{"compound": "Br₃ClMg₂", "space_group": "Cm, #8", "method": "RPBE+D3", "remark": "doubtful", "reciprocal of the direction-averaged inverse hole effective mass [m₀]": 0.992}
{"compound": "SnSi5Ge5C", "space_group": "Cm", "method": "mBJ", "reciprocal of the direction-averaged inverse hole effective mass [m₀]": 0.186}